Simulation summary

## FeCo2Pt [Pmmm]
PET-OMat-S (machine-learned potential) results
average volume per atom: 11.8 Å^3/atom

## NbSSe [P-3m1]
vdW-DF-cx results
average volume per atom: 20.4 Å^3/atom

## Hf3Mo2CrN6 [P3m1], +1% uniaxial strain along [11-20]
DFT-PBEsol results
remark: not the ground state
average volume per atom: 10.6 Å^3/atom

## NbMoC2 [Pmm2]
DFT-r2SCAN results
average volume per atom: 11.0 Å^3/atom

## SrHgAsBr [Pmm2]
PET-MAD-S 1.6 (machine-learned potential) results
average volume per atom: 31.4 Å^3/atom

## ζ-Fe2N-type W2C, +1.6% uniaxial strain along [001]
DFT-r2SCAN results
average volume per atom: 12.5 Å^3/atom

## InGaPAs [Pmm2], +1% biaxial strain in the (100) plane
DFT-PBE results
average volume per atom: 25.4 Å^3/atom

## NbWSSe3 [P3m1], +1% biaxial strain in the (0001) plane
GFN1-xTB (tight binding) results
remark: doubtful: it relaxed to a cell whose proportions differ from the given one's by over 8%
average volume per atom: 18.1 Å^3/atom